Simulation summary

HSE06 run on Ag7Au4Sb (silver gold antimonide) (#12) finished: calculated VBM–CBM gap = 0.0 eV
r2SCAN run on MgWO4 (magnesium tungsten oxide) (#141) finished: hole effective mass in the ab plane = 5.9 m_0, c-axis hole effective mass = 2.8 m_0
HSE06 run on CmSbO4 (#14) finished: calculated smallest direct band-gap energy Eg,dir = 3.24 eV, calculated band gap including spin-orbit coupling = 2.82 eV
r2SCAN run on Al2O3 (aluminium oxide) (#12) finished: distance to the convex hull = 53 meV/atom, E_coh = 6.40 eV atom⁻¹, D_calc = 3.68 g/cc; vs observed: Al2O3 (phase not stated): cohesive energy = 6.389 eV per atom (atomization enthalpy at 298 K, thermochemical cycle), density = 3.9 g/cm³ (fiber)
r2SCAN run on Ti5FeZn4 (P4/mmm) finished: magnetization = 0.028 T, spin polarisation at the Fermi level = 18 %
r2SCAN run on Sc6P2OS3 (C2/m) finished: plasma energy = 3.01 eV, root-mean-square Fermi velocity = 4.20 ×10⁵ m/s, λ × ρ0 = 24.4 ×10⁻¹⁶ Ω m², minimum plasma energy ħω_p = 2.49 eV, maximum plasma frequency = 3.38 eV, product of bulk resistivity and mean free path (ρ0λ) along the optimal axis = 21.0 ×10⁻¹⁶ Ω m²
r2SCAN run on La2GaAl3 (Fmmm) finished: electron occupation of the 4p subshell per gallium atom = 2.4, barycentre of the filled part of the Ga 4p band referenced to the Fermi energy = -2.03 eV, electron occupation of the 3p subshell per aluminum atom = 2.2, barycentre of the filled part of the Al 3p band referenced to the Fermi energy = -2.02 eV
r2SCAN run on Ca2YGaO (P4/mmm) (remark: metallic, and in good metals electrons carry most of the heat) finished: B/G ratio = 1.23, vl = 6.01 km/s, transverse sound velocity = 3.76 km/s, mean acoustic wave velocity = 4.14 km/s, T_Debye = 446 K, κph,min = 0.99 W/(m K)
r2SCAN run on Hf2TiIn intermetallic (#123) finished: imaginary dielectric function ε2 (interband only) at 3 eV = 20, imaginary dielectric function ε2 (interband only) at 5 eV = 8.2
r2SCAN run on Li5Rh3O8 (lithium rhodium oxide) (#2) finished: magnetization = 0.16 T
r2SCAN run on Y2PdPtGa4 intermetallic (#38) finished: Y 4d projected DOS at the Fermi level (states/eV per Y atom) = 0.61, Pd 4d projected DOS at the Fermi level (states/eV per Pd atom) = 0.16, Pt 5d projected DOS at the Fermi level (states/eV per Pt atom) = 0.20, Ga 4s projected DOS at the Fermi level (states/eV per Ga atom) = 0.027, Ga 4p projected DOS at the Fermi level (states/eV per Ga atom) = 0.26
r2SCAN run on V2CSb (#166) finished: logarithmic volume derivative of the magnetic moment = 3.08, B = 148 GPa
r2SCAN run on KSi2N3 (#36) finished: electron DOS mass mde = 1.3 m_0, conduction-band effective DOS at 300 K = 3.6e+19 per cm³, energy separation between the two lowest conduction bands = 0.00 eV, mh = 1.0 m_0, mdh* = 1.2 m_0, valence band effective density of states Nv at 300 K = 3.5e+19 per cm³
r2SCAN+rVV10 run on CsKZrCl6 (cesium potassium zirconium chloride) (#163) finished: ΔHf = -2.3 eV atom⁻¹
r2SCAN run on Ca2Ag2Sn3 intermetallic (#63) finished: electron occupation of the 4d subshell per silver atom = 9.8, barycentre of the filled part of the Ag 4d band referenced to the Fermi energy = -5.03 eV, electron occupation of the 5s subshell per tin atom = 1.6, barycentre of the filled part of the Sn 5s band referenced to the Fermi energy = -7.40 eV, electron occupation of the 5p subshell per tin atom = 3.4, barycentre of the filled part of the Sn 5p band referenced to the Fermi energy = -2.34 eV
r2SCAN run on RbLiHfS3 (rubidium lithium hafnium sulfide) (#63) finished: conduction-band effective mass along c = 0.32 m_0, electron mass parallel to the a-axis = 0.49 m_0